First-principles data

With r2SCAN+rVV10, we obtain for the ligand transfer F* + AlCl(CH3)2 → Cl* + AlF(CH3)2, which hands Cl to the added Zr atom (originally bonded to 6 F) on β-ZrF4(100) with one extra ZrF4 unit (1.54 nm² cell) a length of the new Cl-Zr bond in the product of 2.35 Å.